## amorphous In-Ga-Zn-O (In:Ga:Zn = 1:3:2), O atom (bonded to 1 Ga and 3 Zn; 2.73 Å from the defect) at an O vacancy holding two H (charge +2; as one H on metal and a hydroxyl; the missing O was bonded to 1 Ga and 3 Zn; nearest metals Zn at 1.8 Å, Zn at 1.9 Å, Ga at 2.2 Å, Zn at 2.9 Å and Ga at 3.3 Å)
DFT-r2SCAN results
remark: not checked against measurements; a learned potential made the glass; without the cell's charged background, about 0.2 eV higher per unit of positive charge; with the core hole its sign may differ
initial-state O 1s core-level shift (CLS) from the mean O binding energy in the defect-free film: 0.37 eV
initial-state O 1s core-level binding energy shift relative to the same atom in the defect-free structure: 0.01 eV

## hydroxylated α-Al₂O₃(0001) slab carrying 15.3 bridging OH groups per square nanometre, reaction O-H* + (O)2Ta(NMe2)3* → (O)3Ta(NMe2)2* + HNMe2 (later ligand exchange; following O-H* + Ta(NMe2)5 → O-Ta(NMe2)4* + HNMe2 and then O-H* + O-Ta(NMe2)4* → (O)2Ta(NMe2)3* + HNMe2; the grafted Ta is bonded to two O and one OH of the surface), 1.37 nm² supercell
HSE06-D3(BJ)//r2SCAN+rVV10 results
remark: r2SCAN+rVV10 missed its lab check on barriers
activation energy: 0.43 eV
reverse barrier from the adsorbed products: 0.01 eV